Computed values

Task: estimate the r2SCAN with the coupling to phonons result for tetragonal Ti4WC5 (I4/m).
Answer: r2SCAN Sommerfeld coefficient 9.33 mJ/(mol K²)

Q: What does r2SCAN with the coupling to phonons give for cubic BaPtGa (P213)?
A: The r2SCAN Sommerfeld coefficient is 6.27 mJ/(mol K²).

Q: What does r2SCAN with the coupling to phonons give for hexagonal LaMoGe3 (P63/mmc)?
A: The r2SCAN Sommerfeld coefficient is 7.99 mJ/(mol K²).